Calculated properties

compound	symmetry	system	theory	remark	result
VAu2	Cmcm	-1.5% [100] uniaxial strain	PBEsol+DMFT	-	maximum PM-phase persistent d-shell moment 2.262 Bohr magnetons; largest instantaneous d-electron local moment 2.757 Bohr magnetons
VMo2O8	P-3m1	-	PBEsol+DMFT	-	maximum PM-phase persistent d-shell moment 0.854 Bohr magnetons; largest instantaneous d-electron local moment 1.538 Bohr magnetons
MnFe2Si	Pm-3m	-	PBEsol+DMFT	not the ground state	maximum PM-phase persistent d-shell moment 3.037 Bohr magnetons; largest instantaneous d-electron local moment 3.331 Bohr magnetons
CrAu5	C2/m	uniaxially strained by +2% along [001], zero transverse strain	PBEsol+DMFT	-	maximum PM-phase persistent d-shell moment 4.455 Bohr magnetons; largest instantaneous d-electron local moment 4.520 Bohr magnetons
Fe4CoPd3B4	Amm2	-	PBEsol+DMFT	-	maximum PM-phase persistent d-shell moment 2.154 Bohr magnetons; largest instantaneous d-electron local moment 2.542 Bohr magnetons
Fe2PdMn6	C2/m	-0.8% (001) biaxial strain	PBEsol+DMFT	not the ground state	maximum PM-phase persistent d-shell moment 1.683 Bohr magnetons; largest instantaneous d-electron local moment 2.593 Bohr magnetons; effective mass enhancement 2.469
HfZr2VN4	Cm	-	PBEsol+DMFT	-	maximum PM-phase persistent d-shell moment 1.995 Bohr magnetons; largest instantaneous d-electron local moment 2.457 Bohr magnetons
CaCoSb2	P4/nmm	under 8 GPa	PBEsol+DMFT	-	maximum PM-phase persistent d-shell moment 0.369 Bohr magnetons; largest instantaneous d-electron local moment 1.382 Bohr magnetons; effective mass enhancement 1.590
Sn3PtNi12	P4/mmm	-	PBEsol+DMFT	-	maximum PM-phase persistent d-shell moment 0.263 Bohr magnetons; largest instantaneous d-electron local moment 1.038 Bohr magnetons; effective mass enhancement 1.716
Ir2Ni	P-3m1	-	PBEsol+DMFT	-	maximum PM-phase persistent d-shell moment 0.157 Bohr magnetons; largest instantaneous d-electron local moment 1.051 Bohr magnetons; effective mass enhancement 1.274
CrFeNi6	P4/mmm	-	PBEsol+DMFT	-	maximum PM-phase persistent d-shell moment 2.553 Bohr magnetons; largest instantaneous d-electron local moment 2.825 Bohr magnetons
Hf3Ti3Ge2Si	P-62m	-	PBEsol+DMFT	-	maximum PM-phase persistent d-shell moment 0.122 Bohr magnetons; largest instantaneous d-electron local moment 1.630 Bohr magnetons; effective mass enhancement 1.114